{"formula": "hexagonal V2WB6", "sg": "P6/mmm, #191", "case": "(10-10) slab, film thickness 18.1 Å", "xc": "r²SCAN", "avg. NN distance r_NN [Å]": 1.910, "distance between the top and bottom atomic planes of the slab [Å]": 16.72, "minimum interatomic distance [Å]": 1.703}
{"formula": "Sc2Zn2Sn", "case": "thin film exposing the (100) face, approximately 10 Å thick, indexed in the ordered unit cell, with Y on the outermost Sc sites", "xc": "GGA-PBEsol", "avg. NN distance r_NN [Å]": 2.680, "thickness d from the bottommost to the topmost atom [Å]": 9.127, "distance from a substituted site to the nearest host atom in the film [Å]": 2.936}
{"formula": "Fe3Ni4Ga", "sg": "I4/mmm", "case": "(100) surface, 5.3 Å film", "xc": "GGA-PBEsol", "avg. NN distance r_NN [Å]": 2.443, "distance between the top and bottom atomic planes of the slab [Å]": 3.781, "minimum interatomic distance [Å]": 2.415}
{"formula": "cubic NbRh3", "sg": "Pm-3m, #221", "case": "(311) slab, film thickness 7.0 Å", "xc": "r²SCAN", "avg. NN distance r_NN [Å]": 2.570, "distance between the top and bottom atomic planes of the slab [Å]": 5.685, "minimum interatomic distance [Å]": 2.530}
{"formula": "Au3In2Bi2", "sg": "C2/m", "case": "(110) surface, 12.2 Å film", "xc": "GGA-PBEsol", "avg. NN distance r_NN [Å]": 2.790, "distance between the top and bottom atomic planes of the slab [Å]": 10.18, "minimum interatomic distance [Å]": 2.727}
{"formula": "monoclinic BaGaSnSb3", "sg": "P2_1/m, #11", "case": "(010) slab, film thickness 6.7 Å", "xc": "GGA-PBEsol", "avg. NN distance r_NN [Å]": 2.864, "distance between the top and bottom atomic planes of the slab [Å]": 6.614, "minimum interatomic distance [Å]": 2.603}
{"formula": "Y2RhPd", "sg": "Fm-3m", "case": "(110) surface, 9.7 Å film", "xc": "r²SCAN", "avg. NN distance r_NN [Å]": 2.854, "distance between the top and bottom atomic planes of the slab [Å]": 7.401, "minimum interatomic distance [Å]": 2.763}
{"formula": "Co3Ni", "sg": "I4/mmm", "case": "(100) surface, 5.2 Å film", "xc": "GGA-PBEsol", "avg. NN distance r_NN [Å]": 2.409, "distance between the top and bottom atomic planes of the slab [Å]": 3.401, "minimum interatomic distance [Å]": 2.397}
{"formula": "monoclinic Sc5Co", "sg": "C2/m, #12", "case": "(110) slab, film thickness 12.4 Å", "xc": "r²SCAN", "avg. NN distance r_NN [Å]": 2.604, "distance between the top and bottom atomic planes of the slab [Å]": 11.53, "minimum interatomic distance [Å]": 2.185}
{"formula": "orthorhombic Ni3Al (trinickel aluminide)", "sg": "Pmmn, #59", "case": "(001) slab, film thickness 4.3 Å", "xc": "r²SCAN", "avg. NN distance r_NN [Å]": 2.381, "distance between the top and bottom atomic planes of the slab [Å]": 2.514, "minimum interatomic distance [Å]": 2.364}
{"formula": "La2Pt6Zn", "sg": "P-3m1", "case": "(0001) surface, 6.1 Å film", "xc": "r²SCAN", "avg. NN distance r_NN [Å]": 2.636, "distance between the top and bottom atomic planes of the slab [Å]": 3.783, "minimum interatomic distance [Å]": 2.531}
{"formula": "cubic Pd2Ni6N", "sg": "Fm-3m, #225", "case": "(111) slab, film thickness 16.9 Å", "xc": "r²SCAN", "avg. NN distance r_NN [Å]": 2.027, "distance between the top and bottom atomic planes of the slab [Å]": 15.02, "minimum interatomic distance [Å]": 1.841}
{"formula": "orthorhombic LiO (lithium peroxide)", "sg": "Pnma, #62", "case": "(001) slab, film thickness 12.3 Å", "xc": "HSE", "avg. NN distance r_NN [Å]": 1.712, "distance between the top and bottom atomic planes of the slab [Å]": 10.56, "minimum interatomic distance [Å]": 1.464}
{"formula": "Ag4Zn5", "case": "(100) film, about 8 Å thick ({110} on the underlying cubic axes), with Au for the outermost Ag", "xc": "GGA-PBEsol", "avg. NN distance r_NN [Å]": 2.638, "thickness d from the bottommost to the topmost atom [Å]": 6.622, "distance from a substituted site to the nearest host atom in the film [Å]": 2.716}
{"formula": "Pd2NiTe6", "sg": "C2/m", "case": "(010) surface, 4.0 Å film", "xc": "r²SCAN", "avg. NN distance r_NN [Å]": 2.535, "distance between the top and bottom atomic planes of the slab [Å]": 2.579, "minimum interatomic distance [Å]": 2.459}
{"formula": "TaPt3Ni", "sg": "C2/c", "case": "(001) surface, 6.7 Å film", "xc": "r²SCAN", "avg. NN distance r_NN [Å]": 2.633, "distance between the top and bottom atomic planes of the slab [Å]": 4.522, "minimum interatomic distance [Å]": 2.609}
{"formula": "hexagonal Cu5Si (pentacopper silicide)", "sg": "P-62m, #189", "case": "(10-10) slab, film thickness 3.8 Å", "xc": "r²SCAN", "avg. NN distance r_NN [Å]": 2.416, "distance between the top and bottom atomic planes of the slab [Å]": 2.383, "minimum interatomic distance [Å]": 2.379}
{"formula": "tetragonal RbLiSe", "sg": "P4/nmm, #129", "case": "(100) slab, film thickness 11.4 Å", "xc": "GGA-PBEsol", "avg. NN distance r_NN [Å]": 2.805, "distance between the top and bottom atomic planes of the slab [Å]": 9.406, "minimum interatomic distance [Å]": 2.494}
{"formula": "Sc2InAlN4", "sg": "P4/mmm", "case": "(110) surface, 6.7 Å film", "xc": "HSE", "avg. NN distance r_NN [Å]": 2.086, "distance between the top and bottom atomic planes of the slab [Å]": 4.670, "minimum interatomic distance [Å]": 1.917}
{"formula": "ordered GaTe0.5S0.5", "case": "2D sheet", "xc": "r²SCAN", "avg. NN distance r_NN [Å]": 2.425, "thickness d from the bottommost to the topmost atom [Å]": 5.132, "a-axis lattice constant [Å]": 3.856, "lattice parameter b [Å]": 6.610, "Te–neighbour distance averaged over the 3 closest atoms [Å]": 2.641}
{"formula": "tetragonal SrTiNiAs2", "sg": "I-4m2, #119", "case": "(100) slab, film thickness 3.9 Å", "xc": "r²SCAN", "avg. NN distance r_NN [Å]": 2.501, "distance between the top and bottom atomic planes of the slab [Å]": 4.944, "minimum interatomic distance [Å]": 2.353}
{"formula": "NiAu4Sn10", "sg": "R-3m", "case": "(0001) surface, 19.9 Å film", "xc": "r²SCAN", "avg. NN distance r_NN [Å]": 2.792, "distance between the top and bottom atomic planes of the slab [Å]": 17.96, "minimum interatomic distance [Å]": 2.661}
{"formula": "hexagonal V4N2PAs", "sg": "P-6m2, #187", "case": "(11-20) slab, film thickness 4.5 Å", "xc": "r²SCAN", "avg. NN distance r_NN [Å]": 2.048, "distance between the top and bottom atomic planes of the slab [Å]": 3.721, "minimum interatomic distance [Å]": 1.871}
{"formula": "In3AsS3", "sg": "Cm", "case": "(010) surface, 10.1 Å film", "xc": "HSE", "avg. NN distance r_NN [Å]": 2.441, "distance between the top and bottom atomic planes of the slab [Å]": 10.30, "minimum interatomic distance [Å]": 2.368}